| Crystal | Space group | Case | Theory | Calculated bandgap [eV] |
|---|---|---|---|---|
| HgCd2S2Se | Imm2, No. 44 | - | PW91 | 0.31 |
| Cd2Mg6S5Se3 | P3m1 | +3% biaxial strain in the (0001) plane | PBE0@PBE | 3.06 |